At the r²SCAN+rVV10 level, a loss peak (mostly the Ge-H stretch of GeH bonded to three Si; the lower in wavenumber of 2 such) in the infrared difference spectrum (after less before, reacting groups only, field normal to the surface, 20 cm-1 line width) of the step H* + H* → H2(g) (at neighbouring atoms of two dimers in one row (Ge-H and Ge-H)) on otherwise pristine 2×1-reconstructed silicon (001) surface (computational cell 2.4 nm² in area) (remark: the product may have lower forms) shows a wave number (harmonic) of 2059 cm^-1.